Computed values

Q: What does RPBE give for an individual Co ad-atom on Co(0001) whose topmost layer has one in four atoms replaced by Zn (remark: the added element's arrangement is assumed)?
A: The shortest distance to an Co atom at the most stable adsorption site is 2.28 Å, the adatom height at the lowest-energy site, relative to the outermost atom of the clean surface is 1.32 Å, the Bader charge at the lowest-energy site is 0.03 e and the absolute value of the Hirshfeld-projected spin moment on the adatom, most stable site is 2.16 μB.